{"compound": "monoclinic HfSi2O6", "space_group": "C2/c", "method": "Boltzmann equation in the hybrid HSE06", "share of the lattice thermal conductivity that is tunnelling between modes at 300 K by the Boltzmann equation in HSE06 [%]": 2.56, "ratio of the best direction's lattice thermal conductivity to the worst's at 300 K by the Boltzmann equation in HSE06": 1.56, "lattice thermal conductivity in its worst direction at 300 K by the Boltzmann equation in HSE06 [W/(m K)]": 9.16, "mean width of the phonons, as a share of their frequency, at 300 K by the Boltzmann equation in HSE06 [%]": 1.07, "mean lattice thermal conductivity at 300 K by the Boltzmann equation in HSE06 [W/(m K)]": 11.31, "mean lattice thermal conductivity in HSE06 at 300 K in grains of 20 nm [W/(m K)]": 4.21}
{"compound": "CuAu-type In0.5Ga0.5As", "method": "Boltzmann equation in the hybrid HSE06", "share of the lattice thermal conductivity that is tunnelling between modes at 300 K by the Boltzmann equation in HSE06 [%]": 0.00, "ratio of the best direction's lattice thermal conductivity to the worst's at 300 K by the Boltzmann equation in HSE06": 1.17, "lattice thermal conductivity in its worst direction at 300 K by the Boltzmann equation in HSE06 [W/(m K)]": 19.96, "mean width of the phonons, as a share of their frequency, at 300 K by the Boltzmann equation in HSE06 [%]": 0.80, "mean lattice thermal conductivity in HSE06 at 300 K [W/(m K)]": 22.2, "experiment": "In0.5Ga0.5As (alloy, F-43m): thermal conductivity = 5 W/(m K) (polycrystal, lattice part, minimum of the alloy series)"}